{"formula": "Ba₄Mg₃Ag", "sg": "P4/mmm, no. 123", "case": "In-for-Mg substitution (14-fold site), 1 of 12 replaced", "xc": "GGA-PBEsol", "mean density of states in a window of roughly ±0.4 eV centred on EF [states/eV per atom]": 0.924}
{"formula": "Zr₆AgIn", "sg": "Pm3̄, no. 200", "xc": "GGA-PBEsol", "mean density of states in a window of roughly ±0.4 eV centred on EF [states/eV per atom]": 0.955}
{"formula": "tantalum disulfide", "sg": "R3̄m, no. 166", "case": "Zn-for-Ta substitution, 12.5% Zn doping", "xc": "r²SCAN+D3(BJ)", "remark": "doubtful", "mean density of states in a window of roughly ±0.4 eV centred on EF [states/eV per atom]": 0.353}
{"formula": "L12 Pt₃In", "sg": "Pm3̄m, no. 221", "case": "Ta-for-In substitution, 1 of 8 replaced", "xc": "r²SCAN+SOC", "mean density of states in a window of roughly ±0.4 eV centred on EF [states/eV per atom]": 0.571}
{"formula": "alpha-tantalum", "case": "Cr on a lattice site, 1 of 32 replaced", "xc": "GGA-PBEsol", "mean density of states in a window of roughly ±0.4 eV centred on EF [states/eV per atom]": 1.251}
{"formula": "Ba3Pd7In2", "sg": "C2/m", "case": "Pb substituting for In, 1 in 6", "xc": "SCAN+rVV10", "mean density of states in a window of roughly ±0.4 eV centred on EF [states/eV per atom]": 0.404}
{"formula": "CuGa₄AlO₈", "sg": "F4̄3m, no. 216", "xc": "DFT-LDA", "mean density of states in a window of roughly ±0.4 eV centred on EF [states/eV per atom]": 0.480}
{"formula": "RuCoAl", "sg": "F-43m", "case": "neutral Al-on-Co antisite, 24-atom cell", "xc": "GGA-PBEsol", "mean density of states in a window of roughly ±0.4 eV centred on EF [states/eV per atom]": 0.927, "spin polarization near the Fermi level [%]": -1.74, "total spin magnetic moment of the cell [μB]": 15.08, "maximum site-projected spin moment [μB]": 1.669}
{"formula": "Ti₈Ga₄CN₃", "sg": "P3̄m1, no. 164", "case": "Al-for-Ga substitution (site 1 of 2), 8.33% Al doping", "xc": "r2SCAN meta-GGA", "mean density of states in a window of roughly ±0.4 eV centred on EF [states/eV per atom]": 0.407}
{"formula": "Hf₄SSe₄Te₃", "sg": "P1, no. 1", "xc": "HSE06+D3(BJ)", "mean density of states in a window of roughly ±0.4 eV centred on EF [states/eV per atom]": 0.123}
{"formula": "Cu₄Sn₃Bi", "sg": "Pmm2, no. 25", "case": "Sb-for-Sn substitution (site 3 of 3), 8.33% Sb doping", "xc": "r2SCAN meta-GGA", "mean density of states in a window of roughly ±0.4 eV centred on EF [states/eV per atom]": 0.350}
{"formula": "SrMg₂PtIn", "sg": "I4mm, no. 107", "case": "neutral antisite In on the Pt sublattice, 25-atom host supercell", "xc": "WC", "mean density of states in a window of roughly ±0.4 eV centred on EF [states/eV per atom]": 0.524}
{"formula": "Mo₃RuN₄", "sg": "P6̄m2, no. 187", "case": "Mn-for-Mo substitution (site 4 of 4), 16.7% Mn doping", "xc": "r2SCAN meta-GGA", "mean density of states in a window of roughly ±0.4 eV centred on EF [states/eV per atom]": 0.467, "spin polarization near the Fermi level [%]": -5.36}
{"formula": "Hf₂PdAl₃", "sg": "P6₃/mmc, no. 194", "case": "Si-for-Al substitution, 1 of 18 replaced", "xc": "HSE06 hybrid DFT", "mean density of states in a window of roughly ±0.4 eV centred on EF [states/eV per atom]": 0.585}
{"formula": "PtAg₃", "sg": "Pm3̄m, no. 221", "xc": "r²SCAN+SOC", "mean density of states in a window of roughly ±0.4 eV centred on EF [states/eV per atom]": 0.334}
{"formula": "Hf₄Nb₂C₃N₃", "sg": "P2/m, no. 10", "case": "neutral native C interstitial, 24-atom host supercell", "xc": "r²SCAN+D3(BJ)", "mean density of states in a window of roughly ±0.4 eV centred on EF [states/eV per atom]": 0.267}